DFT results

Co4AgCu (space group Amm2) / HISS / computed band gap 0.0 eV